{"formula": "hexagonal Mg2CuAl", "sg": "P63/mmc", "xc": "MS-PBEl", "calculated bandgap [eV]": 0.00}
{"formula": "tetragonal SrMoO4", "sg": "I41/amd", "xc": "HSE", "calculated bandgap [eV]": 5.55}
{"formula": "rhombohedral KFeF6", "sg": "R-3", "xc": "RS-DDH", "calculated bandgap [eV]": 5.11}
{"formula": "Sn5C4O", "sg": "Immm", "case": "+1.5% biaxial strain in the (001) plane", "xc": "HSE", "calculated bandgap [eV]": 0.00}
{"formula": "orthorhombic MoOs3", "sg": "Pmmn", "case": "+0.75% equibiaxial strain in (100)", "xc": "r²SCAN+SOC", "calculated bandgap [eV]": 0.00}
{"formula": "monoclinic CdBe2S3", "sg": "Cc", "xc": "GGA-PBEsol", "calculated bandgap [eV]": 2.89}
{"formula": "Zn4GeSTe4", "sg": "I4mm", "xc": "HSE12", "calculated bandgap [eV]": 0.00}
{"formula": "WPtNi4Si6", "sg": "P4mm", "xc": "HSEsol", "calculated bandgap [eV]": 0.00}